DFT results

monoclinic HfO₂, interstitial Ir, charge 0, spin 1/2, about C1 symmetry, nucleus: Hf with 7 O at 2.09 to 2.27 Å and 1 Ir at 2.55 Å, 2.55 Å from the atom with the most spin
functional: DD-PBE0 on HSE06 geometries
remark: this charge is never the stable one
Voronoi spin population of the atom: 0.065 electrons

β-Si₃N₄, Si-site P adjacent to Si-site Ge, charge 0, spin 1/2, about C1 symmetry, nucleus: Si with 4 N at 1.74 Å, 4.52 Å from the atom with the most spin
functional: DD-PBE0 on HSE06 geometries
remark: this charge is never the stable one
Voronoi spin population of the atom: 0.005 electrons

3C-SiC, Si-site Pt, 3C polytype, charge -1, spin 3/2, about Td symmetry, nucleus: C with 4 Si at 1.88 to 1.89 Å, 5.66 Å from the atom with the most spin, mean of 4 alike
functional: r2SCAN on HSE06 geometries
Voronoi spin population of the atom: 0.002 electrons

wurtzite GaN, Ga-site Mn adjacent to Ga-site Mg, charge +1, spin 1, about Cs symmetry, nucleus: Mn with 4 N at 1.76 to 1.82 Å, part of the defect and with the most spin
functional: DD-PBE0 on HSE06 geometries
Voronoi spin population of the atom: 2.062 electrons